Calculated properties

PBE gives Nb4W2TaMo3 (Amm2, orthorhombic) a density of states within about 0.4 eV of the Fermi energy of 0.709 states/eV per atom and a mixing energy relative to Nb2WMo2 and Nb2WTa2 in the Fmm2 structure of -27.89 meV per atom.
PBEsol predicts that a neutral Hf vacancy in SrHfSb2 (R-3m) (28-atom cell) has a density of states within about 0.4 eV of the Fermi energy of 0.425 states/eV per atom.
LDA gives a Sn-on-As substitution (next to 3 Ga and 1 In) in In2GaSbAs2 (P3m1, trigonal) (1 in every 8 substituted) a density of states within about 0.4 eV of the Fermi energy of 0.144 states/eV per atom.
PBE+D3(BJ) gives an I-on-Te substitution in zirconium(IV) telluride (P-3m1, trigonal) (biaxial ε∥ = +1% on (0001), 5.56% I) a density of states within about 0.4 eV of the Fermi energy of 0.357 states/eV per atom.
PBEsol predicts that B substituting for C in Zr2AlC MAX phase (P63/mmc) (1 in 8) has a density of states within about 0.4 eV of the Fermi energy of 0.488 states/eV per atom.
PBEsol predicts that FePtSb (P-62m, hexagonal) has a density of states within about 0.4 eV of the Fermi energy of 1.145 states/eV per atom, a spin polarization near the Fermi level of -61.11 % and a highest spin moment of any atom of 2.582 μ_B.
PBEsol gives P substituting for N (next to 2 Hf and 4 Zr) in HfZr3N4 (Cmmm) (25% P) a density of states within about 0.4 eV of the Fermi energy of 0.318 states/eV per atom.
PBEsol predicts that Al2InB3Sb3As3 (Cm, monoclinic) has a density of states within about 0.4 eV of the Fermi energy of 0.163 states/eV per atom and a mixing energy relative to Al2InB3Sb6 and Al2InB3As6 in the Cm structure of 77.94 meV per atom.
PBEsol predicts that a Ge-on-Si substitution in HgSiN2 (R3m, rhombohedral) (1 in every 7 substituted) (remark: doubtful: the average over energy may be far from the value at the Fermi level itself, and can even change the other way) has a density of states within about 0.4 eV of the Fermi energy of 0.113 states/eV per atom.
PBE gives an As-on-Si substitution in Ti3Co3GeSi2 (P-62m, hexagonal) (doped with 25% arsenic) a density of states within about 0.4 eV of the Fermi energy of 0.731 states/eV per atom.
WC predicts that Ta2NbRu9 (Cmmm, orthorhombic) has a density of states within about 0.4 eV of the Fermi energy of 1.120 states/eV per atom.
rev-vdW-DF2 gives a neutral vacant Se site (next to 2 Mo and 1 W) in NbW2MoSe8 (Pmm2, orthorhombic) (supercell of 24 atoms) a density of states within about 0.4 eV of the Fermi energy of 0.353 states/eV per atom.
r2SCAN predicts that Hf5ZrN4 (Pm, monoclinic) has a density of states within about 0.4 eV of the Fermi energy of 0.310 states/eV per atom and a mixing energy relative to Hf3N2 and Zr3N2 in the R-3m structure of 0.274 meV per atom.
PBEsol gives a Nb-on-Mo substitution (site 2 of 2) in W4Mo3N7 (P-6m2, hexagonal) (doped with 11.1% niobium) a density of states within about 0.4 eV of the Fermi energy of 0.514 states/eV per atom.
PBEsol predicts that a neutral Te-on-Bi antisite in PtBiTe (P213) (24-atom cell) has a density of states within about 0.4 eV of the Fermi energy of 0.480 states/eV per atom.
WC predicts that fcc Ir (Fm-3m) has a density of states within about 0.4 eV of the Fermi energy of 0.991 states/eV per atom.
vdW-DF-cx gives a Ni-on-Ge substitution in Ti4Si3Ge (Fmmm, orthorhombic) (1 in every 4 substituted) a density of states within about 0.4 eV of the Fermi energy of 0.629 states/eV per atom.
PBEsol predicts that EuGa4 (I4/mmm, tetragonal) (remark: doubtful) has a density of states within about 0.4 eV of the Fermi energy of 0.610 states/eV per atom and a spin polarization near the Fermi level of 58.63 %.
r2SCAN predicts that a neutral vacant Al site in BaAl2 (Fd-3m, cubic) (supercell of 24 atoms) has a density of states within about 0.4 eV of the Fermi energy of 0.493 states/eV per atom.
TPSS gives a W-on-Mo substitution in orthorhombic molybdenum hemicarbide (doped with 12.5% tungsten) a density of states within about 0.4 eV of the Fermi energy of 0.532 states/eV per atom.
AM05 predicts that a Mg-on-Si substitution in Si4Ge3C (P-43m, cubic) (1 in every 16 substituted) has a density of states within about 0.4 eV of the Fermi energy of 0.198 states/eV per atom.
PBE predicts that a neutral N vacancy in Nb2CN (P-3m1) (under +2% of biaxial strain in the (0001) plane, 36-atom cell) has a density of states within about 0.4 eV of the Fermi energy of 0.427 states/eV per atom.
SCAN predicts that NbSi2C3 (I-4m2) has a density of states within about 0.4 eV of the Fermi energy of 0.374 states/eV per atom.
PBEsol gives YPdAl (P31m) a density of states within about 0.4 eV of the Fermi energy of 0.667 states/eV per atom.